Al2IrO6(101) surface (Pnnm) by DFT (r2SCAN) => E_vac − E_VBM 7.06 eV